Calculated properties

(100) surface of Si0.5Ge0.5 whose dimers each carry OH on silicon and H on germanium, on alternate sides of the row, etch step (*Ge)(*GeH)(*Si)Si(OH) + H2O(g) + H2O(g) → (*Ge)(*Si)Si(OH)2 + *GeH2 + H2O(g) (H2O breaking the Si-Ge dimer bond, with a second H2O as the proton's relay), central Si, starting bonds to O/Si/Ge/Ge = 1.66/2.36/2.40/2.46 Å, dissociation of the 2.46 Å bond, 1.22 nm² per cell / RPBE//r²SCAN+rVV10 (remark: r2SCAN+rVV10 missed its lab check on barriers; a higher saddle may lie on the way; one random arrangement of the alloy) / reaction barrier measured from the adsorbed initial state: 1.36 eV / E(TS) − E(separated reactants): 0.84 eV / energy barrier for the back reaction from the adsorbed product complex: 1.49 eV
monolayer MoS2 with 11.5 × 10¹⁴ cm⁻² of adsorbed chlorine, 1.40 nm² surface cell / r²SCAN+rVV10 (remark: a rebuilt layer, which a real surface needn't reach; from a provisional projection) / bond-averaged Cl-Mo ICOHP for added Cl atoms with Mo coordination number 1: -4.26 eV / ICOBI-derived mean bond order of Cl–Mo bonds formed by added Cl having 1 Mo in the first coordination shell: 0.86
gaseous B(OEt)3, name: triethoxyborane (TEB) / r²SCAN-D4//ωB97X-D3(BJ) (remark: not checked against measurements) / vertical ionization energy: 9.37 eV / IP_ad: 9.23 eV
reaction SnHI3(g) + e⁻ → SnI3⁻(g) + H(g) / CCSD(T)//ωB97X-D3(BJ) (remark: not checked against measurements) / 0 K thermochemical threshold energy: -1.21 eV
aqueous [Ge(C3H2O4)2(H2O)2], octahedral, singlet, ligand bound by 4 carboxyl O; ligand, in any protonation state: malonate / ωB97M-V/SMD//B3LYP-D4 with no outer waters / HOMO energy: -10.480 eV / lowest unoccupied molecular orbital (LUMO) energy (state may be diffuse): 0.508 eV / implicit solvation energy: -243.4 kJ/mol / dipole moment: 15.69 D
isolated system of one neutral oxygen atom and one neutral potassium atom, zero of energy at infinitely separated atoms, lowest electronic state obtained / scalar-relativistic PBE0 (remark: not checked against measurements) / V(r = 0.1 Å): 11202.9 eV / V(r = 0.125 Å): 7866.3 eV / V(r = 0.15 Å): 5804.5 eV / V(r = 0.2 Å): 3428.8 eV / V(r = 0.25 Å): 2158.1 eV / V(r = 0.3 Å): 1431.2 eV
TiO2 in the amorphous state, reaction Ti-O + H2 → Ti-H + H-O of one molecule with one Ti-O bond, one representative bond of length 2.22 Å between the attacked Ti (bound to 6 O) and the departing O (bound to 4 Ti, at 101°, 109° and 141° to the bond) / PBE0-D3(BJ) on r²SCAN+rVV10 geometries (remark: barely checked against measurements; a learned potential made the glass; other bonds change too; probably about 0.2 eV too low, to judge by coupled cluster on molecules; the search is unsure in glasses with a metal; reducing the cations instead may be far more favourable) / barrier to reaction from the molecule's energetically most favourable state beside the bond: 1.88 eV
hcp-Ru(0001) with post-deposition-annealed C, 7.9 atoms/nm² placed at random, mean of 2 realizations, slab cross-section 101 Å² / DFT (r2SCAN) (remark: not checked against measurements) / share of surface-reflected electrons that conserve k∥: 0.20 / fraction of electrons reflected into a different band: 0.61
wz-GaN:Ca,Hf with 8.33% Ca and 8.33% Hf as percentages of all cation sites, (0001) film, +2% biaxial strain, one Ga40Ca4Hf4N48 SQS / r²SCAN+rVV10 (remark: not checked against measurements) / static k value perpendicular to the c-axis at fixed strain: 10.93 / clamped static relative permittivity along the c axis: 12.78
the reaction HF* → F* + H* on Rh(111) precovered with 13.9 F per nm², 1.01 nm² cell / harmonic transition-state theory on RPBE//rev-vdW-DF2 (remark: an adsorbed state may be short-lived; the reactant is unbound in this method, so this means little) / 200 °C forward rate constant, log10(k/s⁻¹): -11.9 / 300 °C forward rate constant, log10(k/s⁻¹): -7.7 / 400 °C forward rate constant, log10(k/s⁻¹): -4.7
aqueous conversion of [Cu(C3H6NO2)(H2O)] (T-shaped, singlet, ligand bound by 1 amine N and 1 carboxyl O) to [Cu(C3H6NO2)(H2O)3] (tetrahedral, singlet, ligand bound by 1 amine N), balanced by liquid water; ligand, in any protonation state: L-alaninate / ωB97M-V/SMD//B3LYP-D4 with 12 explicit outer waters and a learned potential's vibrations (remark: not checked against measurements; unsure by about 10 kJ/mol) / standard ΔG at 25 °C: 6.0 kJ/mol
CoSi2 (Fm-3m), free-standing 1.01 nm diameter [110] nanowire, 24 atoms per repeat, as Co8Si16, 300 K, current along the wire / DFT (r2SCAN) (remark: not checked against measurements; magnetic here, unlike the bulk, perhaps spuriously; another spin state competes; the k-mesh may miscount a channel) / conductance in the ballistic limit: 4.81 G₀ / ballistic Landauer conductance per cross-sectional area G/A: 0.467 ×10¹⁵ S/m² / bulk-normalized ballistic conductance per area: 0.585 / fraction of bulk conductivity at the same constant scattering time: 0.292 / relative contribution of the majority spin channel to the total ballistic conductance: 54 %
Br substitutional at the S site of freestanding single-layer 1T-HfS2 / dielectric-dependent range-separated hybrid r²SCAN (remark: a shallow level, mostly set by the cell's size; depends on the cell's size; such values missed their lab check) / (0/+) thermodynamic transition level above the valence band edge: 2.37 eV / (0/+) thermodynamic transition level below the conduction band edge: 0.68 eV / ε(+1/0) vs. vacuum: -5.12 eV
gas-phase dissociative electron attachment e⁻ + Zn(CH2Ph)Cl → ZnCl + CH2Ph⁻ / r²SCAN-D4//ωB97X-D3(BJ) (remark: not checked against measurements) / 0 K thermochemical threshold energy: 1.62 eV
O(2×1)/Mo(110) with threefold-hollow adsorption at θ_O = 0.5, O atom (in CH3O; bonded to C, and to 3 Mo of the surface) of the adsorbed product of the step MeOH → OMe* + H* (MeOH dissociates at a bond to H), adsorbed at an areal density of 0.89/nm² / PBEsol ΔSCF on r²SCAN+rVV10 geometries (remark: not checked against measurements; the product may have lower forms) / core-level O 1s binding-energy shift (relative to O bonded to H and C in gaseous MeOH, after adding the adsorbate-free surface's work function): -1.83 eV
surface-hydroxylated m-HfO2(-111) (2.3 OH_t and 2.3 OH_br per nm²), Cl atom (bonded to Mo) of intact adsorbed MoO2Cl2, adsorbed at an areal density of 0.76/nm² / r²SCAN on r²SCAN+rVV10 geometries / ground-state partial charge on Cl from Bader analysis: -0.49 e / Bader charge on core-ionised Cl, counting the hole's positive charge: 0.12 e / Bader electrons gained by the adsorbate upon core-hole creation (overestimates the charge transfer): 0.26
H2Se/β-Si3N4(0001) with 6.0 NH2 and 6.0 NH per nm², molecularly adsorbed at 0.67 per nm² / r²SCAN+rVV10 (remark: at best metastable, as a reacted form is lower in r2SCAN+rVV10) / shortest nonbonded H···N distance between adsorbate H and surface N: 2.27 Å / largest change in Se-H bond length on adsorption: 0.011 Å
layered hexagonal (held flat) GaN with Zn on 33.3% of the cation sites and Ta on 16.7% of the cation sites, stress-free, one quasi-random Ga24Zn16Ta8N48 cell / HSE06 on r²SCAN+rVV10 geometries (remark: this method missed its lab check) / calculated E_g (counting any defect levels): 2.70 eV
uncovered Ir(111) surface, reaction SiH4 → SiH3* + H* (dissociative adsorption), 1.02 nm² surface cell / r²SCAN+rVV10 (remark: other bonds change too) / ZPE(product) − ZPE(separated reactants): -0.03 eV
near-interface V_O for SiO2 on the polar c-plane faces of 4H-SiC, 5.2 Å into the amorphous SiO2 from interface 1, the Si face, (0001), of 4H-SiC against SiO2, total charge 0, reaction: Si-Si + H2O → Si-OH + H-Si / RPBE (remark: one path at one site in one model; not checked against measurements) / forward activation energy: 1.45 eV / reverse barrier: 2.79 eV / ΔE = E_final − E_initial: -1.34 eV
wz-GaN:Ca,Ti with 8.33% Ca and 8.33% Ti as percentages of all cation sites, zero stress, one Ga40Ca4Ti4N48 special quasirandom structure (SQS) / hybrid DFT (HSE06) (remark: not checked against measurements) / static k value perpendicular to the c-axis at fixed strain: 10.34 / clamped static relative permittivity along the c axis: 12.77
second transition state in the aqueous cleavage of the B-O bond of [B(OH)2F-OSiH3]⁻ (a cluster model of borosilicate glass) by water (helped by H3PO4), 3 further explicit waters, etchant at 1 mol/L, dissociative path; at this point: B-O forms / ωB97M-V/SMD//B3LYP-D4 / IAO partial charge of the central B: 1.00 e / IAO charge on the leaving O: -0.89 e / Wiberg bond index of the forming B–O bond: 0.23
cleavage of the Si–N bond in the silicon nitride model cluster Si(NH2)2(OH)-NHSiH3 by aqueous HF2⁻ in the presence of NH4⁺, microsolvated by 3 additional H2O, c(preassociated etchant) = 1 mol/L, associative path / LC-ωPBE-D3(BJ)/SMD//B3LYP-D4 (remark: this method missed its lab check) / G(product complex) − G(separated reactants) at 25 °C: -47.4 kJ/mol
gaseous YCl2(OMe)⁻, doublet, anion of: dichloro(methoxo)yttrium / ωB97X-D3(BJ) / r(Y-Cl) (center to ligand): 2.530 Å / R_Y–O: 2.022 Å / θ_Cl-Y-Cl: 113 deg / Cl–Y–O valence angle: 111 deg
unmodified tantalum (110), ordered monolayer of the phosphonic acid C10H6F17O3P (R-PO(OH)2 → RPO3H* + ½ H2, R = 1H,1H,2H,2H-perfluorodecyl), surface density 3.72 molecules per nm², 2 in each cell / optB88-vdW on rev-vdW-DF2 geometries (remark: not checked against measurements; noisy by about 0.05 eV) / substrate work function before coating: 4.99 eV
amorphous InGaZnO_x (In/Ga/Zn molar ratio 10/1/1), In atom (bonded to 7 O; to 6 O without the defect; 3.81 Å from the defect) at an O vacancy (charge 0; the missing O was bonded to 3 In; nearest metals In at 1.9 Å, In at 2.0 Å, In at 2.3 Å, In at 3.5 Å and In at 3.8 Å) / DFT (r2SCAN) (remark: not checked against measurements; a learned potential made the glass; it may ionize in a larger cell; with the core hole its sign may differ) / ΔE_B(In 1s, initial state) with respect to the pristine-film In average: -0.10 eV / initial-state chemical shift of the In 1s XPS binding energy from the same atom's defect-free value: 0.08 eV
Sc2Rh5GaB2 (P4/mbm, #127), r2SCAN-optimized geometry / DFT (r2SCAN) / average Fermi velocity: 3.91 ×10⁵ m/s
interstitial H near the interface of HfO2/SiO2 on Si(110), 2.3 Å into the amorphous HfO2 from interface 3, the second interface of SiO2 with HfO2, bonded to 1 O at charge +1, bonded to 3 Hf at charge -1 / HISS (remark: one site in one model; one charge is only metastable; its depth differs with its charge; the same calculation in HSE06 missed its lab check) / trap energy E_T − E_V for the +1/0 transition, referenced to the Si valence band: 3.32 eV / trap energy E_T − E_V for the +1/-1 transition, referenced to the Si valence band: 1.51 eV
acetic acid adsorbed on bare Cu(111), coverage 1.14 per nm², intact / r²SCAN+rVV10 / sum of the net atomic Bader charges over the adsorbate: -0.04 e / ΔΦ: -1.09 eV
the gas-phase reaction WOF4 → WF4 + O / a collision-limit estimate on ωB97M(2)//PBE0-D3(BJ) (remark: not checked against measurements) / log10(k∞,max/s⁻¹) at 200 °C: -58.9 / log10(k∞,max/s⁻¹) at 300 °C: -45.5 / log10(k∞,max/s⁻¹) at 400 °C: -36.1
SiH2Cl2(ads) → SiH2Cl(ads) + Cl(ads) on NbSi2(10-12) (Si termination, I precoverage 5.2 nm⁻²), surface cell area 1.53 nm² / rev-vdW-DF2 (remark: this method missed its lab check on clean surfaces' barriers; the surface itself rearranges; it binds differently on the clean surface) / E_TS(covered) − E_TS(clean), both relative to the gas phase: 1.34 eV
gaseous InHBr2, name: dibromohydridoindium / ωB97M-V//ωB97X-D3(BJ) / In-centred 5p character of the orbital holding the additional electron in the structurally relaxed anion: 35 % / In-centred 5s character of the orbital holding the additional electron in the structurally relaxed anion: 28 % / Br-centred 4p character of the orbital holding the additional electron in the structurally relaxed anion: 20 % / H-centred 1s character of the orbital holding the additional electron in the structurally relaxed anion: 10 % / excess-electron MO fraction outside the free atoms' occupied AO shells (optimized anion): 7 % / root-mean-square radius of the excess electron's orbital at the optimized anion geometry: 2.2 Å